First-principles data

| crystal | case | method | remark | transition level above valence band of Si (+1/0) [eV] |
|---|---|---|---|---|
| OH-decorated O vacancy near the interface of Si4O5N2 on an Si(001) substrate | 0.3 Å into the amorphous Si4O5N2 from interface 1 | HSE | one site in one model; a lower structure may be missing; a nearby site is lower; a lower state of another sort isn't counted; its depth differs with its charge; this method missed its lab check | 0.20 |